Calculated properties

crystal; space group; case; functional; remark; result
MoSi2; I4/mmm; free-standing 1.17 nm thick (001) film, 9 atomic layers, both faces Si-terminated and cut 1.29 Å above the next Mo layer, with 9.7 Cl atoms/nm² adsorbed in an ordered layer on the top face; PBEsol on rescaled r2SCAN geometries; -; electronic density of states D(EF) per atom of the conducting material 0.356 states/(eV atom)
Mo; Im-3m; unsupported 3-nm-thick nanosheet with (100) faces, made, 19 monolayers; PBEsol on rescaled r2SCAN geometries; -; g(EF), electronic density of states per atom at the Fermi level 0.601 states/(eV atom)
TiN (titanium nitride); Fm-3m; Al randomly substituted for Ti, Ti-site fraction 12%, overall site fraction 5.8/100; LDA on PBEsol geometries; -; g(EF), electronic density of states per atom at the Fermi level 0.37 states/(eV atom)
NiSi2; Fm-3m; randomly placed Si vacancies, 5.8 per 100 lattice sites, or 9% of the Si sites; GGA-PBEsol; -; g(EF), electronic density of states per atom at the Fermi level 0.24 states/(eV atom)
Pd2Si (palladium silicide); P-62m; unsupported 0.65-nm-thick nanosheet with (11-20) faces, made, thickness: 10 atomic layers, non-equivalent faces, top termination: Pd, cut 0.44 Å above the next Pd layer; PBEsol on rescaled r2SCAN geometries; -; g(EF), electronic density of states per atom at the Fermi level 0.328 states/(eV atom)
Ru-Al compound RuAl; Pm-3m; Cl randomly substituted for Ru, Ru-site fraction 24%, overall site fraction 11.8/100; LDA on PBEsol geometries; the lattice partly rebuilt itself on relaxing; g(EF), electronic density of states per atom at the Fermi level 0.36 states/(eV atom)
Ir; Fm-3m; unsupported 1.09-nm-thick nanosheet with (110) faces, made, 8 layers of atoms, upper face decorated with ordered oxygen adatoms at an areal density of 9.5 nm⁻²; RPBE on rescaled r2SCAN geometries; -; electronic density of states D(EF) per atom of the conducting material 1.30 states/(eV atom)
WC (tungsten carbide); P-6m2; unsupported 0.44-nm-thick nanosheet with (11-20) faces, made, 3 monolayers; PBEsol on rescaled r2SCAN geometries; functionals differ widely on its moments; g(EF), electronic density of states per atom at the Fermi level 0.867 states/(eV atom)